La substituting for Sr in SrMgH4 (Cmc21) (1 in 8) was studied in vdW-DF-cx (remark: doubtful: it includes the strain energy of another functional's geometry), where its substitution energy equals 0.67 eV.
Mg substituting for Nb (site 2 of 2) in monoclinic NbTe2 (C2/m) (1 in 9) was studied in r²SCAN, where its substitution energy equals 0.93 eV.
AtK(001) (Fm-3m, No. 225) (14.4 Å slab) was studied in WC, where its calculated band gap equals 3.10 eV.
Within r²SCAN, a neutral Mg vacancy in MgZr3O (Pm-3m) (35-atom cell) is found to have a calculated gap between filled and empty levels of 0.000 eV.
Within r2SCAN-L, the (110) surface of La8Ag2Al (C2/m) (4.9 Å film) is found to have a work function of 2.85 eV.
Within r²SCAN, a neutral H interstitial in La2Au3ZnGa4 (P-4m2) (30-atom cell) is found to have a largest shift of a host atom of 0.228 Å.
Within HSE, Ag2BiIn5Ni2(11-20) (P3m1, No. 156) (6.8 Å slab) (remark: doubtful: it includes the strain energy of another functional's geometry) is found to have a surface energy of 0.53 J/m2.
Within GGA-PBEsol, V4AuSiC2 (P-6m2) is found to have a density of states within about 0.2 eV of the Fermi level of 0.645 states/eV per atom, a shear modulus (Hill average) of 102.4 GPa, a Young's modulus (Hill average) of 265.2 GPa, an elastic constant C11 of 345.0 GPa, an elastic constant C12 of 138.0 GPa and an elastic constant C13 of 156.6 GPa.
Within GGA-PBEsol, a slab cut parallel to the (001) plane of Ge2MoSi4Ti2 (~13 Å thick, indexed on the ordered crystal's axes, outermost Si replaced by Pt) is found to have a work function of 4.79 eV.
A neutral C-on-Al antisite in LaMn2Al2C (P4/mmm) (24-atom cell, from the pure elements) was studied in r²SCAN (remark: doubtful: the cell may not be fully relaxed), where its formation energy equals 1.09 eV.
Within r2SCAN-L, a neutral P interstitial (P_i) in O5PRh (C2/c, No. 15) (supercell of 28 atoms) is found to have a density of states within about 0.4 eV of the Fermi level of 0.263 states/eV per atom, a spin polarisation near the Fermi level of -5.76 %, a net spin moment of the cell of 0.995 μB and a largest spin moment on one atom of 0.483 μB.
GdO4V(100) (I41/amd, No. 141) (10.8 Å slab) was studied in HSE12s, where its largest spin moment on one atom equals 6.958 μB.
A two-dimensional crystal of AsSe2 (C2/m, No. 12) (3-layer slab) was studied in rVV10, where its hole mass (harmonic mean over directions) equals 0.165 m_e.
Within r²SCAN, a neutral F vacancy (site 3 of 4) in InNH5OF4 (P-1) (24-atom cell) is found to have a calculated widest gap near the Fermi level of 4.381 eV and a calculated gap between filled and empty levels of 0.000 eV.
Within r2SCAN+D3(BJ), a two-dimensional crystal of CF2Sc2 (P-3m1, No. 164) (1-layer) is found to have a calculated smallest direct gap of 1.725 eV.
A P-for-S substitution (P_S) in AuCsS (Cmcm, No. 63) (substitution level 1/8) was studied in TASK, where its net spin moment of the cell equals 0.999 μB and its largest spin moment on one atom equals 0.320 μB.